At the r2SCAN level, Mg substituting for Ag (site 4 of 4) in Ag9In2Sn in P2/m (1 in 18) shows a density of states within about 0.4 eV of the Fermi level of 0.286 states/eV per atom.
According to PBEsol, tetragonal Ba2Pb2ZrNb3O12 in I4mm, #107 has a density of states within about 0.4 eV of the Fermi level of 0.284 states/eV per atom and an energy of mixing from BaPbNb2O6 and BaPbZr2O6 in the P4/mmm structure of 10.77 meV/atom.
According to r2SCAN, monoclinic Sn2Si3C4Ge in Cm, #8 has a density of states within about 0.4 eV of the Fermi level of 0.094 states/eV per atom.
At the LDA level, the neutral Mo_Ti defect in hexagonal TiMo3N4 in P63/mmc, #194 (32-atom cell) shows a density of states within about 0.4 eV of the Fermi level of 0.454 states/eV per atom.